Calculations on TlGaBi2 in P4/mmm (on the lattice of TlInBi2) with DFT (PBEsol) yield an average nearest-neighbour interatomic distance of 3.236 Å and an average Ga-site bond length (10 nearest neighbors) of 3.313 Å.